Calculated properties

Crystal & Symmetry & System & Functional & Remark & Result \\
\hline
monoclinic Zr4Co4AlGa & C2/m & - & PBEsol & - & calculated band gap 0.00 eV \\
trigonal SrSbAsO6 & P-31c & - & SevenNet-l3i5 (machine-learned potential) & - & volume 14.0 Å³/atom \\
hexagonal NbZrN2 & P-6m2 & - & PBEsol+SOC & doubtful & mean Fermi velocity 4.229 10⁵ m/s \\
hexagonal MgSc2N & P6_3/mmc & -3% (0001) biaxial strain & r2SCAN & doubtful & energy relative to the unstrained cell 24.86 meV/atom \\
orthorhombic Sc3RhRu2Ge3 & Amm2 & - & SevenNet-l3i5 (machine-learned potential) & - & shear modulus (Hill average) 39.39 GPa; Young's modulus (Hill average) 108.0 GPa; Poisson's ratio (Hill average) 0.371; longitudinal speed of sound in a polycrystal 5.135 km/s; transverse speed of sound in a polycrystal 2.328 km/s; elastic Debye temperature 305.7 K \\
hexagonal SrPtO3 & P6_322 & keeping the CaPtO3 lattice & r2SCAN+D3(BJ) & - & hole mass (harmonic mean over directions) 1.915 m_e \\
trigonal HfVSe3Te & P3m1 & keeping the HfTaSe3Te lattice & vdW-DF2 & - & density of states within about 0.2 eV of the Fermi level 0.483 states/eV per atom; spin polarisation near the Fermi level 83.34 %; largest spin moment on one atom 1.372 μB \\
SrPtAl2 & P21/m & - & HSE06 & - & formation energy -0.90 eV/atom \\